Computed values

Fe$_{9}$Hf$_{2}$Sc (R$\bar{3}$m) was studied in r2SCAN, where its magnitude of the Sc spin magnetic moment with spin-orbit coupling equals 0.52 μ_B, its magnitude of the Hf spin magnetic moment with spin-orbit coupling equals 0.60 μ_B and its total spin magnetic moment with spin-orbit coupling equals 18.19 μB per formula unit.
As$_{6}$Cu$_{7}$O$_{24}$Pb$_{2}$ (P$\bar{1}$) was studied in r2SCAN, where its magnitude of the Cu spin magnetic moment with spin-orbit coupling equals 0.68 μ_B and its total spin magnetic moment with spin-orbit coupling equals 1.00 μB per formula unit.
Within r2SCAN+U, BaO$_{3}$U (Imma) is found to have a magnitude of the U spin magnetic moment with spin-orbit coupling of 1.57 μ_B.
Within r2SCAN, Cs$_{2}$O$_{8}$Pt$_{3}$ (C2/m) is found to have a magnitude of the Pt spin magnetic moment with spin-orbit coupling of 0.20 μ_B.
FeNi$_{4}$Pt$_{3}$ (Immm) was studied in r2SCAN, where its magnitude of the Fe spin magnetic moment with spin-orbit coupling equals 3.38 μ_B, its magnitude of the Ni spin magnetic moment with spin-orbit coupling equals 0.86 μ_B, its magnitude of the Pt spin magnetic moment with spin-orbit coupling equals 0.39 μ_B and its total spin magnetic moment with spin-orbit coupling equals 7.55 μB per formula unit.
Within r2SCAN+U, AgMnO$_{6}$Pu (P$\bar{3}$1c) is found to have a magnitude of the Mn spin magnetic moment with spin-orbit coupling of 2.61 μ_B, a magnitude of the Pu spin magnetic moment with spin-orbit coupling of 1.34 μ_B and a total spin magnetic moment with spin-orbit coupling of 3.94 μB per formula unit.
Cs2TaBr4F2 (C2/m) was studied in r2SCAN+rVV10, where its magnitude of the Ta spin magnetic moment with spin-orbit coupling equals 0.32 μ_B.
Within r2SCAN, AcCoSn$_{2}$ (Cmcm) is found to have a magnitude of the Co spin magnetic moment with spin-orbit coupling of 1.46 μ_B.
GeScTa (P4/nmm) was studied in r2SCAN, where its magnitude of the Sc spin magnetic moment with spin-orbit coupling equals 0.26 μ_B and its total spin magnetic moment with spin-orbit coupling equals 0.59 μB per formula unit.
CoNi$_{6}$Pt (P$\bar{6}$m2) was studied in r2SCAN, where its magnitude of the Co spin magnetic moment with spin-orbit coupling equals 2.13 μ_B, its magnitude of the Ni spin magnetic moment with spin-orbit coupling equals 0.83 μ_B, its magnitude of the Pt spin magnetic moment with spin-orbit coupling equals 0.39 μ_B and its total spin magnetic moment with spin-orbit coupling equals 6.99 μB per formula unit.
MnNi$_{5}$Pt$_{6}$ (Cmmm) was studied in r2SCAN, where its magnitude of the Mn spin magnetic moment with spin-orbit coupling equals 3.89 μ_B, its magnitude of the Ni spin magnetic moment with spin-orbit coupling equals 0.94 μ_B, its magnitude of the Pt spin magnetic moment with spin-orbit coupling equals 0.34 μ_B and its total spin magnetic moment with spin-orbit coupling equals 10.29 μB per formula unit.
Within r2SCAN, MgO$_{6}$PaPu (P$\bar{3}$1c) is found to have a magnitude of the Pu spin magnetic moment with spin-orbit coupling of 2.54 μ_B and a total spin magnetic moment with spin-orbit coupling of 2.83 μB per formula unit.
I$_{6}$Mn$_{2}$Ni (C2/m) was studied in r2SCAN+U+rVV10, where its magnitude of the Ni spin magnetic moment with spin-orbit coupling equals 1.53 μ_B, its magnitude of the Mn spin magnetic moment with spin-orbit coupling equals 4.61 μ_B and its total spin magnetic moment with spin-orbit coupling equals 8.01 μB per formula unit.
Within r2SCAN, CrPd6Au2 (P42/mnm) is found to have a magnitude of the Cr spin magnetic moment with spin-orbit coupling of 3.42 μ_B.
Within r2SCAN, Au$_{3}$La$_{4}$Ru (P4/mmm) is found to have a magnitude of the Ru spin magnetic moment with spin-orbit coupling of 0.49 μ_B.
Within r2SCAN, Pd$_{4}$PtTi$_{5}$ (P4/mmm) is found to have a magnitude of the Ti spin magnetic moment with spin-orbit coupling of 0.63 μ_B.